Simulation summary

DFT-HSE06 gives a (100)-oriented BaIrNiAs2 surface in #119 (d_slab = 10.0 Å) a density of states within about 0.2 eV of the Fermi energy of 0.426 states/eV per atom.

WC gives the (100) surface of V5Au in Cmmm (4.4 Å film) a density of states within about 0.2 eV of the Fermi energy of 1.283 states/eV per atom.

WC predicts that Ta4AlSi in I422 has a density of states within about 0.2 eV of the Fermi energy of 0.626 states/eV per atom.

DFT (LDA) gives a (100)-oriented rutile-type ruthenium oxide surface (d_slab = 6.7 Å) a density of states within about 0.2 eV of the Fermi energy of 0.724 states/eV per atom.

DFT-HSE06 gives a (100)-oriented Hf5N4 surface in #87 (d_slab = 14.2 Å) a density of states within about 0.2 eV of the Fermi energy of 0.361 states/eV per atom.

DFT-r2SCAN gives a (100)-oriented V4Ru4Ir5 surface in #87 (d_slab = 14.5 Å) a density of states within about 0.2 eV of the Fermi energy of 0.902 states/eV per atom.

DFT-PBEsol gives V4MoMn5 in #123 a density of states within about 0.2 eV of the Fermi energy of 0.513 states/eV per atom, a Voigt–Reuss–Hill shear modulus of 117.8 GPa, an isotropic Young's modulus in the Voigt–Reuss–Hill (VRH) scheme of 308.3 GPa, a C11 of 490.2 GPa, a C12 of 141.0 GPa and a C13 of 168.9 GPa.

DFT (LDA) gives a (100)-oriented WCo2Ni surface in #139 (d_slab = 9.0 Å) a density of states within about 0.2 eV of the Fermi energy of 1.439 states/eV per atom.